formula; space group; system; method; remark; unpaired electron number in the q = +3 state; unpaired electron number in the q = -2 state; Mo local moment for q = +3 (PAW sphere) [μB]
ordered GeSe0.75S0.25; P-1, No. 2; Mo_{i}, ordered phase of the alloy; r2SCAN+rVV10; "the spin is unsure; a lower state may be missing"; 3; 0.0; 2.08